DFT results

According to LDA, rhombohedral Sb2SSeTe in R3m has an average volume per atom of 26 Å³/atom.
At the r2SCAN level, orthorhombic Sn4CuAg11 in Fmm2 ((010)-plane biaxial strain: +3%) shows a longest Ag–neighbour distance in the first coordination sphere of 3.182 Å and a (010) out-of-plane strain of -2.733 %.
According to PET-OMat-S+D3(BJ) (machine-learned potential), W4Se7Te in Cm has an average volume per atom of 21 Å³/atom.
At the PET-MAD-S 1.6 (machine-learned potential) level, α-Ti in P63/mmc (+0.8% biaxial strain in the (0001) plane) (remark: without LO-TO splitting) shows a top zone-centre optical mode of 193 1/cm.
According to PBE0, trigonal Al4TeSe2S in P3m1 (lattice parameters set to Ga4TeSe2S values) has a calculated band gap of 2.0 eV.
At the PET-MAD-S 1.6 (machine-learned potential) level, rhombohedral Al4NiPt3 in R3 (ε = +2% along [1-100], all other strain components zero) shows a strain energy per atom of 4.587 meV per atom and an applied uniaxial stress (σ > 0 for tension) of 5.049 GPa.
At the revTPSS level, BiTaO4 in P-4m2 shows a calculated band gap of 1.1 eV. In the lab, BiTaO4 (phase not stated) shows a band gap of 2.7 eV.
According to LDA, monoclinic Ti3SiSe8 in C2/m has a formation energy per atom of -0.8 eV atom⁻¹.
According to SevenNet-0 (machine-learned potential), MgAg2SiTe4 in Ama2 (remark: doubtful: it relaxed to a cell whose proportions differ from the given one's by over 8%) has a formation energy per atom of -0.2 eV atom⁻¹.
At the PBEsol level, monoclinic GeSi5 in C2/m shows a volumetric mass density of 2.883 g/cm³, an average distance from each atom to its closest neighbor of 2.357 Å, an a-axis length of 16.85 Å, a unit-cell edge length b of 3.869 Å, a unit-cell edge length c of 7.736 Å and a lattice angle β of the conventional cell of 103.3 deg.
At the LDA level, wurtzite ZnO in P63mc (+3% shear strain between [11-20] and [0001]) shows a strain energy per atom of 1.191 meV per atom and a shear stress τ of 1.127 GPa.
At the PBE+U level, triclinic Fe3CrNa4O8 in P-1 shows an a-axis length of 5.285 Å, a unit-cell edge length b of 5.689 Å and a unit-cell edge length c of 6.110 Å.